First-principles data

| Formula | Symmetry | System | Functional | Surface energy σ [J/m^2] |
|---|---|---|---|---|
| BaPt2 | Fd-3m | (100) slab | DFT (r2SCAN) | 0.94 |
| HfSnS3 | Pnma | (102) slab | r²SCAN+rVV10 | 0.31 |